- L12 TiAl3 (Pm-3m), (111) surface, 6.8 Å film: LDA (VWN) calculated E_gap 0.0 eV [measured: bulk TiAl3 (phase not stated): band gap = 0 eV (metallic, no gap)]
- SrMgBiI (R3̄m, No. 166), sheet, 1 ML: SCAN EA 3.6 eV
- Nb3VO8 (Pm): r2SCAN meta-GGA crystallographic density D_x 5.081 g/cm^3, average distance from each atom to its closest neighbor 1.965 angstrom, a 4.931 angstrom, cell length b 3.068 angstrom, c lattice constant 9.886 angstrom, conventional unit-cell parameter β 90.88 °
- VMo₄Ge₃ (C2/c, No. 15), neutral vacancy on the Ge sublattice (next to 2 Ge and 8 Mo), 32 atoms/cell: DFT (PBEsol) average DOS within approximately ±0.4 eV of the Fermi level 0.695 states/eV per atom
- ZrSnS₃Se (Pmn2₁, No. 31), sheet, 3-layer-thick film: r2SCAN+D3(BJ)-ATM (remark: doubtful) IP 6.6 eV
- Cd3ZnTe4 (Pm), neutral Te vacancy (site 3 of 4), 32-atom cell, from the pure elements: PBEsol+D3 (remark: doubtful: it includes the strain energy of another functional's geometry) defect formation enthalpy ΔH_f 2.9 eV
- Cu₂CdSiS₄ (Pmn2₁, No. 31), Hf substitutional on Cu, substituted fraction x = 1/8: r2SCAN+rVV10 (remark: doubtful: it includes the strain energy of another functional's geometry) ΔE_sub 1.7 eV
- Co3Ru3Ge2Si (P-62m): r2SCAN+rVV10 formation energy from the elements -0.1 eV per atom